Computed values

## HfSnS3 (Pnma), temperature: 300, carriers: holes, doping: 19
AMSET, without screening, in r2SCAN with spin-orbit coupling results
hole mobility at room temperature (AMSET): 19 cm²/Vs
AMSET-predicted Seebeck coefficient α at nh = 10¹⁹ cm⁻³ and T = 300 K: 270 μV K⁻¹
AMSET-calculated p-type power factor maximized over carrier concentration at room temperature: 2.6 μW/(cm K²)

## cubic ThNiSn (F-43m)
AMSET without the carriers' screening of phonons (r2SCAN's bands fitted to HSE06's, with spin-orbit coupling) results
hole mobility at room temperature (AMSET): 1051 cm²/Vs
AMSET-calculated p-type power factor maximized over carrier concentration at room temperature: 67.4 μW/(cm K²)
AMSET-predicted Seebeck coefficient α at nh = 10¹⁹ cm⁻³ and T = 300 K: 232 μV K⁻¹
figure of merit zT at room temperature and optimal hole doping, using an assumed value of κl: 1.01
hole drift mobility along the second-best axis at room temperature from AMSET: 1051 cm²/Vs
polar optical phonon scattering rate of holes in the pure crystal at room temperature: 6.3 per ps

## HgBeTe2 (I-42d)
AMSET without the carriers' screening of phonons (r2SCAN's bands fitted to HSE06's, with spin-orbit coupling) results
hole mobility at room temperature (AMSET): 53 cm²/Vs
AMSET-calculated p-type power factor maximized over carrier concentration at room temperature: 7.2 μW/(cm K²)
AMSET-predicted Seebeck coefficient α at nh = 10¹⁹ cm⁻³ and T = 300 K: 261 μV K⁻¹
figure of merit zT at room temperature and optimal hole doping, using an assumed value of κl: 0.18
hole drift mobility along the second-best axis at room temperature from AMSET: 51 cm²/Vs
polar optical phonon scattering rate of holes in the pure crystal at room temperature: 71.8 per ps

## orthorhombic Sc2SeS2 (Fddd), temperature: 300, bands: hse06, carriers: holes, doping: 19
AMSET (r2SCAN's bands fitted to HSE06's, with spin-orbit coupling) results
hole mobility at room temperature (AMSET): 61.2 cm²/Vs
hole drift mobility along the second-best axis at room temperature from AMSET: 50 cm²/Vs
Fröhlich scattering fraction for holes in the impurity-free crystal at room temperature: 98 %
polar optical phonon scattering rate of holes in the pure crystal at room temperature: 57.5 per ps
hole drift mobility μ computed using AMSET at a carrier density of 10¹⁹ cm⁻³ and 300 K: 71 cm²/Vs
hole conductivity σp from AMSET (10¹⁹ holes/cm³, 300 K): 113 S/cm